First-principles data

[r2SCAN+rVV10] OH-terminated amorphous SiO₂ (4.1 OH nm⁻²), reaction [C6H4N3]* + Mo(CO)6 → [C6H4N3]Mo(CO)5* + CO at a full inhibitor layer of benzotriazole (bound by benzotriazole + OH* → C6H4N3* + H2O; 2.1 per nm²), less one molecule per cell,, 1.45 nm² surface unit cell (remark: not checked against measurements; from a constrained structure, not a true saddle; one patch of a glass that a learned potential made; the reference layer relaxed to a lower form; the slab has a lower form): apparent activation energy relative to the separated reactants = 0.89 eV, activation barrier relative to the adsorbed state = 1.47 eV
[optB88-vdW//r2SCAN+rVV10] OH-terminated amorphous TiO₂ (4.1 OH nm⁻²), reaction O-[C5H13O2Si]* + MoCl5 → O-MoCl4* + [C5H13O2Si]Cl* at a full inhibitor layer of trimethoxy(propyl)silane (bound by Si(nPr)(OMe)3 + H* → SiC5H13O2* + CH4O; 2.0 per nm²), less one molecule per cell,, 1.46 nm² surface unit cell (remark: not checked against measurements; from a constrained structure, not a true saddle; one patch of a glass that a learned potential made; the true top may be higher): apparent activation energy relative to the separated reactants = -0.22 eV, activation barrier relative to the adsorbed state = 1.32 eV
[r2SCAN+rVV10] clean (110) facet of W, reaction [C4H3N]H* + HfCp(NMe2)3 → [C4H3N]Hf(C5H5)(NMe2)2* + HNMe2 (HfCp(NMe2)3 = (cyclopentadienyl)tris(dimethylamido)hafnium) at a full inhibitor layer of pyrrole (bound by pyrrole → C4H4N* + ½ H2; 4.7 per nm²), less one molecule per cell,, 1.48 nm² surface unit cell (remark: not checked against measurements; from a constrained structure, not a true saddle): apparent activation energy relative to the separated reactants = -0.44 eV, activation barrier relative to the adsorbed state = 0.75 eV
[optB88-vdW//r2SCAN+rVV10] OH-terminated amorphous HfO₂ (6.7 OH nm⁻²), reaction [C4H9O3P]H* + Hf(NMe2)4 → [C4H9O3P]Hf(NMe2)3* + HNMe2 (Hf(NMe2)4 = tetrakis(dimethylamido)hafnium) at a full inhibitor layer of butylphosphonic acid (bound by BuPO3H2 + OH* → PC4H10O3* + H2O; 3.3 per nm²), less one molecule per cell,, 1.19 nm² surface unit cell (remark: not checked against measurements; from a constrained structure, not a true saddle; one patch of a glass that a learned potential made; the top may be a constrained point on the way into the layer; the true top may be higher): apparent activation energy relative to the separated reactants = -0.71 eV, activation barrier relative to the adsorbed state = 0.57 eV
[optB88-vdW//r2SCAN+rVV10] amorphous Si₃N₄ with surface densities of 4.3 NH₂ and 4.3 NH per nm², reaction Mo(cht)(CO)3 → Mo(cht)(CO)2* + CO (Mo(cht)(CO)3 = tricarbonyl(cycloheptatriene)molybdenum) at a full inhibitor layer of acetylacetone (enol) (bound by Hacac + NH2* → C5H7O2* + NH3; 3.4 per nm²), less one molecule per cell,, 1.16 nm² surface unit cell (remark: not checked against measurements; from a constrained structure, not a true saddle; its edge-sharing tetrahedra may be unusually reactive; one patch of a glass that a learned potential made; the slab has a lower form): apparent activation energy relative to the separated reactants = 1.99 eV, activation barrier relative to the adsorbed state = 3.04 eV, change in transition-state energy on inhibition, inhibited minus uninhibited, most favourable site on each surface = 1.52 eV
[r2SCAN+rVV10] clean (111) facet of Cu, reaction Hf(OtBu)4 → C16H35HfO4* + H* (by C-H scission; Hf(OtBu)4 = tetrakis(tert-butoxo)hafnium) at a full inhibitor layer of butylphosphonic acid (bound by BuPO3H2 → PC4H10O3* + ½ H2; 5.4 per nm²), less one molecule per cell,, 1.48 nm² surface unit cell (remark: not checked against measurements; a surface atom is drawn up, over an unknown barrier; from a constrained structure, not a true saddle; the inhibitors move aside, over an unknown barrier; the reference layer relaxed to a lower form): apparent activation energy relative to the separated reactants = 2.69 eV, activation barrier relative to the adsorbed state = 3.46 eV, change in transition-state energy on inhibition, inhibited minus uninhibited, most favourable site on each surface = 3.03 eV
[PBE0-D3(BJ) on r2SCAN+rVV10 geometries] H-containing amorphous SiOCN (11 at.% H, simulated as Si₄₀O₄₀N₁₈C₁₀H₁₄), reaction Si-O + H2O → Si-OH + H-O of one molecule with one Si-O bond, for one 1.65 Å Si–O bond selected for low transition-state energy, attacked Si coordinated by 2 O and 2 N, leaving O by 2 Si, Si–O–Si angle 134° (remark: barely checked against measurements; the glass is a bond-switching model; probably about 0.2 eV too low, to judge by coupled cluster on molecules): ETS (vs. free gas + empty glass) = 0.32 eV, barrier to reaction from the molecule's energetically most favourable state beside the bond = 0.92 eV
[HSE06-D3(BJ)//r2SCAN+rVV10] hydroxylated monoclinic ZrO2(-111), with 4.5 bridging OH per nm², reaction O-H* + Hf(MeCp)2Me(OMe) → O-Hf(MeCp)2Me* + MeOH (Hf(MeCp)2Me(OMe) = methoxo(methyl)bis(methylcyclopentadienyl)hafnium), 1.33 nm² cell (remark: r2SCAN+rVV10 missed its lab check on barriers; a lower path may exist): apparent activation energy relative to the separated reactants = -1.27 eV
[rev-vdW-DF2//r2SCAN+rVV10] clean (110) facet of Mo, reaction Ru(EtCp)2 → C14H17Ru* + H* (by C-H scission; Ru(EtCp)2 = bis(ethylcyclopentadienyl)ruthenium) at a full inhibitor layer of butylphosphonic acid (bound by BuPO3H2 → PC4H10O3* + ½ H2; 5.9 per nm²), 1.54 nm² surface unit cell (remark: not checked against measurements; a surface atom is drawn up, over an unknown barrier; an inhibitor lifts off the surface, over an unknown barrier; from a constrained structure, not a true saddle; includes a rearrangement of the surface; its electronic state is in doubt; the inhibitors move aside, over an unknown barrier): apparent activation energy relative to the separated reactants = 8.82 eV, activation barrier relative to the adsorbed state = 9.27 eV, change in transition-state energy on inhibition, inhibited minus uninhibited, most favourable site on each surface = 11.52 eV
[r2SCAN on r2SCAN+rVV10 geometries] hydrogen-free silicon oxycarbide glass with 9 atomic percent carbon (simulated as Si₄₂C₁₀O₆₄), reaction Si-C + NH3 → Si-NH2 + H-C of one molecule with one Si-C bond, cleavage of one 1.94 Å bond chosen for a low-lying transition state, between an attacked Si bonded to 3 O and 1 C and a leaving C bonded to 4 Si at 106°, 110° and 114° to the cleaved bond (remark: barely checked against measurements; the glass is a bond-switching model; probably about 0.2 eV too low, to judge by coupled cluster on molecules): ETS (vs. free gas + empty glass) = 0.45 eV, barrier to reaction from the molecule's energetically most favourable state beside the bond = 0.96 eV
[r2SCAN on r2SCAN+rVV10 geometries] hydrogenated amorphous silicon carbide (SiC:H) with 42% H (modelled as Si40C44H60), reaction Si-H + H2O → Si-OH + H2 of one molecule with one Si-H bond, at one 1.49 Å bond picked for a low product, with the attacked Si bonded to 1 H and 3 C, and the leaving H to 1 Si (remark: barely checked against measurements; the glass is a bond-switching model; probably about 0.2 eV too low, to judge by coupled cluster on molecules): ETS (vs. free gas + empty glass) = 1.71 eV, barrier to reaction from the molecule's energetically most favourable state beside the bond = 1.94 eV
[optB88-vdW//r2SCAN+rVV10] clean (111) facet of Pt, reaction [C2H3O2]* + HfCl4 → Cl* + [C2H3O2]HfCl3* at a full inhibitor layer of acetic acid (bound by AcOH → C2H3O2* + ½ H2; 7.2 per nm²), 1.67 nm² surface unit cell (remark: not checked against measurements; an inhibitor lifts off the surface, over an unknown barrier; an unconfirmed saddle; includes a rearrangement of the surface): apparent activation energy relative to the separated reactants = -0.64 eV
[r2SCAN+rVV10] OH-terminated amorphous Al₂O₃ (7.2 OH nm⁻²), reaction O-[C3H9Si]* + MoO2Cl2 → O-MoOCl2(O[C3H9Si])* at a full inhibitor layer of chlorotrimethylsilane (bound by SiMe3Cl + H* → SiC3H9* + HCl; 2.7 per nm²), 1.11 nm² surface unit cell (remark: not checked against measurements; one patch of a glass that a learned potential made; the slab has a lower form): apparent activation energy relative to the separated reactants = 0.83 eV, activation barrier relative to the adsorbed state = 1.46 eV, reaction energy with the products still adsorbed, referenced to the separated reactants = -0.49 eV
[rev-vdW-DF2//r2SCAN+rVV10] bare Co(0001), reaction MoO2Cl2 → MoO2Cl* + Cl* at a full inhibitor layer of 3-hexyne (bound by hexyne → C6H9* + ½ H2; 3.4 per nm²), less one molecule per cell,, 1.47 nm² cell (remark: not checked against measurements; from a constrained structure, not a true saddle; the reference layer relaxed to a lower form): apparent activation energy relative to the separated reactants = -2.36 eV
[r2SCAN+rVV10] OH-terminated amorphous Ta₂O₅ (4.7 OH nm⁻²), reaction MoF6 → MoF5* + F* (with one of the surface's O pulled off it and onto the Mo in the product's settled form), 1.27 nm² surface unit cell (remark: this method missed its lab check on barriers; one patch of a glass that a learned potential made; the slab has a lower form): apparent activation energy relative to the separated reactants = -1.03 eV
[r2SCAN+rVV10] clean (0001) facet of Ru, reaction Ru(EtCp)2 → C14H17Ru* + H* (by C-H scission; Ru(EtCp)2 = bis(ethylcyclopentadienyl)ruthenium) at a full inhibitor layer of CF3COOH (bound by CF3COOH → C2O2F3* + ½ H2; 6.3 per nm²), 1.57 nm² surface unit cell (remark: not checked against measurements; from a constrained structure, not a true saddle; the inhibitors move aside, over an unknown barrier): apparent activation energy relative to the separated reactants = 3.46 eV, activation barrier relative to the adsorbed state = 4.31 eV, change in transition-state energy on inhibition, inhibited minus uninhibited, most favourable site on each surface = 5.75 eV